{"formula": "tin sesquiselenide", "sg": "R3̄m", "xc": "hybrid DFT (HSE06)", "theoretical band gap [eV]": 0.00}
{"formula": "KMgBe₂F₈", "sg": "P1̄", "xc": "hybrid DFT (HSE06)", "theoretical band gap [eV]": 2.95}
{"formula": "AlTi₄S₈", "sg": "F4̄3m", "xc": "hybrid DFT (HSE06)", "theoretical band gap [eV]": 0.77}
{"formula": "Ba₂MnCrO₆", "sg": "C2/m", "xc": "hybrid DFT (HSE06)", "theoretical band gap [eV]": 2.37}
{"formula": "CoPd3", "sg": "Imm2", "xc": "DFT (r2SCAN)", "theoretical band gap [eV]": 0.00}
{"formula": "Li₂FeWO₆", "sg": "P1", "xc": "hybrid DFT (HSE06)", "theoretical band gap [eV]": 1.32}
{"formula": "C₈H₁₄N₂O₉", "sg": "P2₁", "xc": "hybrid DFT (HSE06)", "theoretical band gap [eV]": 6.13}
{"formula": "KFeP₂S₇", "sg": "C2", "xc": "hybrid DFT (HSE06)", "theoretical band gap [eV]": 2.12}
{"formula": "SrEu₂(AsO₄)₂", "sg": "R3̄m", "xc": "DFT (r2SCAN)", "theoretical band gap [eV]": 0.33}
{"formula": "NaLa2WO6", "sg": "P21/c", "xc": "hybrid DFT (HSE06)", "theoretical band gap [eV]": 1.71}
{"formula": "Rb₂Cu₃F₈", "sg": "C2/m", "xc": "r2SCAN+U", "theoretical band gap [eV]": 2.54}
{"formula": "Ag₂SiTeS₄", "sg": "P1", "xc": "hybrid DFT (HSE06)", "theoretical band gap [eV]": 1.88}